Task: estimate the PET-MAD-S 1.6 (machine-learned potential) result for intermetallic Mg2CdSc6In3 (C2/m, monoclinic) ((100) plane strained biaxially by +1.2%).
Answer: volume 22.7 Å³ per atom

Task: estimate the PET-OMAD-S (machine-learned potential) result for Si2S3O (C2, monoclinic) ((010) plane strained biaxially by +1%).
Answer: lowest optical phonon at the zone centre (negative if imaginary) 98.34 cm⁻¹

Task: estimate the r2SCAN result for yttrium indium oxide (Y3InO) (Pm-3m, cubic) (constrained to the Y3AlO lattice).
Answer: electron-phonon coupling constant λ 0.368 and electrons' mean free path at 300 K 5.991 nm

Task: estimate the r2SCAN+D3(BJ) result for Pt3SeS3Te2 (P3m1) (-1.2% biaxial strain in the (0001) plane).
Answer: volume 20.6 Å³ per atom

Task: estimate the r2SCAN result for barium silver gold fluoride (BaAgAuF6) (C2, monoclinic).
Answer: lowest optical phonon at the zone centre (negative if imaginary) 54.90 cm⁻¹

Task: estimate the HSE06 result for lanthanum yttrium oxide (LaYO4) (P1, triclinic) ((010) plane strained biaxially by +3%).
Answer: calculated smallest direct gap 4.721 eV, energy relative to the unstrained cell 13.88 meV/atom and mean in-plane stress, positive in tension 4.913 GPa

Q: What does HSEsol give for CaFAt (P4/nmm, tetragonal)?
A: The calculated band gap is 3.77 eV.

Task: estimate the HISS result for BiGaO3 (Cm).
Answer: calculated smallest direct gap 4.649 eV

Task: estimate the PET-MAD-S 1.6 (machine-learned potential) result for FrCs3Br4Cl4 (Amm2).
Answer: volume 41.5 Å³ per atom

Q: What does LDA give for intermetallic Zr3RuCd2 (P4/mmm, tetragonal)?
A: The density of states within about 0.2 eV of the Fermi level is 0.881 states/eV per atom.

Task: estimate the r2SCAN+SOC result for Ba2SrSc (P4mm).
Answer: lowest optical phonon at the zone centre (negative if imaginary) 41.69 cm⁻¹

Task: estimate the PBEsol result for magnesium cadmium oxide (Mg2CdO3) (P-3m1, trigonal).
Answer: bulk modulus 153 GPa

Task: estimate the PET-OMat-S (machine-learned potential) result for intermetallic Ti6HfAl (P-6m2, hexagonal) ((0001) plane strained biaxially by +0.5%).
Answer: volume 17.9 Å³ per atom

Task: estimate the LAK result for titanium zirconium nitride (TiZr2N) (Immm, orthorhombic) (remark: doubtful: it includes the strain energy of another functional's geometry).
Answer: formation energy -0.98 eV per atom

Task: estimate the PBEsol result for strontium lead selenide (Sr3PbSe4) (P4/mmm, tetragonal) ((001) plane strained biaxially by -1%) (remark: doubtful).
Answer: mean electronic relative permittivity 8.304 and long-wavelength refractive index (mean over directions) 2.882

Task: estimate the r2SCAN+SOC result for lithium copper carbide (LiCuC2) (P4/mmm, tetragonal).
Answer: density of states within about 0.2 eV of the Fermi level 0.032 states/eV per atom

Q: What does r2SCAN give for ordered In0.5Al0.5N (P3m1, trigonal) ((11-20) plane strained biaxially by +1%)?
A: The volume is 13.1 Å³ per atom.

Task: estimate the LDA result for CaHfIrAl (F-43m).
Answer: calculated band gap 1.03 eV

Q: What does MACE-MPA-0 (machine-learned potential) give for Rh2CuSi (P4/mmm)?
A: The shear modulus (Hill average) is 74.16 GPa, the Young's modulus (Hill average) is 198.6 GPa, the elastic constant C11 is 310.9 GPa, the elastic constant C12 is 170.1 GPa, the elastic constant C13 is 170.6 GPa and the elastic constant C33 is 228.5 GPa.

Q: What does rVV10 give for BeS (beryllium sulfide) (P-3m1, trigonal)?
A: The volume is 15.9 Å³ per atom.

Q: What does PET-MAD-S 1.6 (machine-learned potential) give for ordered Mo2Si0.25Ge0.75 (P422, tetragonal)?
A: The transverse speed of sound in a polycrystal is 3.243 km/s and the elastic Debye temperature is 436.9 K.

Q: What does optB88-vdW give for intermetallic ZrNbMoPd (F-43m, cubic)?
A: The density of states within about 0.2 eV of the Fermi level is 0.833 states/eV per atom and the mean Fermi velocity is 3.583 10⁵ m/s.

Q: What does optB88-vdW give for magnesium zinc hafnium oxide (Mg3Zn3HfO8) (C2/m, monoclinic)?
A: The calculated smallest direct gap is 2.124 eV.

Q: What does HSE06 give for beryllium gallium aluminum telluride (BeGaAlTe4) (I-4, tetragonal) ((001)-plane biaxial strain: +1.6%, cell clamped out of plane)?
A: The lowest optical phonon at the zone centre (negative if imaginary) is 72.71 cm⁻¹.